First-principles data

We ran B2GP-PLYP-D3(BJ)//ωB97X-D3(BJ) on the electron-capture-induced dissociation of vapor-phase As(SH) into SH and As⁻ (remark: not checked against measurements) and found that its thermochemical threshold energy at 0 K is 1.73 eV.